When the (010) surface of InGa2AlO6 in Cm is calculated with HSE06, as a correction to r2SCAN+rVV10, the ionization energy (HSE06) is 8.52 eV and the EA (HSE06, most stable surface) is 4.43 eV.